Simulation summary

Pt in Fm-3m | PBE+D3 | spin moment of Pt: 0.00 μB